First-principles data

HexSH adsorbed on amorphous SiO2 with 2.1 OSiMe3 and 2.1 OH per nm², molecular adsorption, coverage 0.69 nm⁻² | r2SCAN+rVV10 (remark: one small patch, and a learned potential made the glass; the surface is metastable, as it has a lower form) | slab deformation energy: 0.08 eV | adsorbate strain energy (distortion/interaction analysis): 0.02 eV | interaction term of the adsorption energy, with adsorbate and surface in their deformed geometries: -0.80 eV | nonlocal dispersion component of E_ads: -0.57 eV